Formula  Symmetry  Functional  Remark  Highest zone-center phonon frequency [cm⁻¹]
AgNCO  Cmcm  rev-vdW-DF2  doubtful: it relaxed to a cell whose proportions differ from the given one's by over 8%; without LO-TO splitting  2151
In₅NP₂As₂  No. 160  r²SCAN  without LO-TO splitting  509
MgCd2ZnS4  Pm  GGA-PBEsol  without LO-TO splitting  334
CuTa  No. 63  GGA-PBEsol  without LO-TO splitting  254
Mg6La4AgAu  Fmm2  r²SCAN  without LO-TO splitting  261
Sc₂MgGeO₆  No. 146  SevenNet-0 (machine-learned potential)  without LO-TO splitting  637
VCoGa2  P4/mmm  HSE06  without LO-TO splitting  288
Ga3Al2P2Sb3  R3m  GGA-PBEsol  without LO-TO splitting  373